Simulation summary

| crystal | space group | method | per-axis rms displacement of Pr atoms from equilibrium at 0 K [Å] | per-axis rms displacement of Cr atoms from equilibrium at 0 K [Å] | per-axis rms displacement of O atoms from equilibrium at 0 K [Å] |
|---|---|---|---|---|---|
| PrCrO3 | Pnma | r²SCAN+U | 0.032 | 0.034 | 0.054 |